Calculations on trigonal VWTaC3 (P3m1) with PET-OMAD-S (machine-learned potential) yield a G_H of 153.9 GPa, a Hill Young's modulus E_H of 397.4 GPa, a C11 of 515.0 GPa, a C12 of 193.1 GPa, a C13 of 246.4 GPa and a C33 of 452.4 GPa.
With PET-MAD-S 1.6 (machine-learned potential), we obtain for cubic Y3PbC (Pm-3m) a G_H of 58.17 GPa, a Hill Young's modulus E_H of 140.7 GPa, a C11 of 164.3 GPa, a C12 of 39.04 GPa, a C44 of 55.36 GPa and a Poisson's ratio (Voigt–Reuss–Hill average) of 0.210.
With Stillinger-Weber (force field), we obtain for trigonal CdZn3Se4 (P3m1) a G_H of 29.36 GPa, a Hill Young's modulus E_H of 76.16 GPa, a C11 of 112.6 GPa, a C12 of 45.95 GPa, a C13 of 37.69 GPa and a C33 of 97.42 GPa.
With PBEsol, we obtain for β-gallium oxide (C2/m) a G_H of 72.87 GPa and a Hill Young's modulus E_H of 191.2 GPa. When it is measured, the shear modulus is 88 GPa (β, single crystal) and the Young's modulus is 261 GPa (β, single crystal, nanomechanical resonators).
With MACE-MPA-0 (machine-learned potential), we obtain for full-Heusler TiAlRu2 a G_H of 104.5 GPa, a Hill Young's modulus E_H of 266.8 GPa, a C11 of 392.6 GPa, a C12 of 101.9 GPa, a C44 of 83.61 GPa and a Poisson's ratio (Voigt–Reuss–Hill average) of 0.276.
Calculations on tetragonal Ti2AlCu (P4mm) with PET-OMat-S (machine-learned potential) yield a G_H of 55.01 GPa, a Hill Young's modulus E_H of 142.4 GPa, a C11 of 175.1 GPa, a C12 of 62.35 GPa, a C13 of 103.3 GPa and a C33 of 151.0 GPa.
Calculations on cubic TiCoAl2 (Fm-3m) with PET-OMat-S (machine-learned potential) (remark: doubtful: the cell is unstable against strain in DFT) yield a G_H of 18.86 GPa, a Hill Young's modulus E_H of 53.87 GPa, a C11 of 130.3 GPa, a C12 of 122.8 GPa, a C44 of 46.30 GPa and a Poisson's ratio (Voigt–Reuss–Hill average) of 0.428.
Calculations on Ge4S7Se (R3m) with PBE yield a G_H of 30.43 GPa, a Hill Young's modulus E_H of 75.66 GPa, a C11 of 94.49 GPa, a C12 of 27.93 GPa, a C13 of 22.79 GPa and a C33 of 106.1 GPa.